compound; symmetry; system; method; remark; result
Mo10Ge3Si3; Fmm2, No. 42; uniaxial [100] strain of -0.8%; DFT (PBE); -; "lattice parameter a 4.902 angstrom; lattice parameter b 13.88 angstrom; cell length c 13.85 angstrom; calculated density 8.891 g/cm³; mean NN distance 2.535 angstrom; shortest bond length from Ge to its first coordination sphere 2.568 angstrom"
alpha-AlLi3H6; -; +3% [0001] uniaxial strain, lateral dimensions fixed; DFT (PBEsol); -; "direction-averaged hole mass mh (harmonic mean) 0.942 m₀; elastic strain energy 1.136 meV atom⁻¹; tension-positive uniaxial stress 1.827 GPa"
Ni5Pd2; C2/m, No. 12; ferromagnetic order; DFT-LDA; -; magnetic moment per atom 0.56 μB/atom
WTe2; Pnma, No. 62; -; DFT-LDA; doubtful: it includes the strain energy of another functional's geometry; energy relative to the 2H phase -36.08 meV atom⁻¹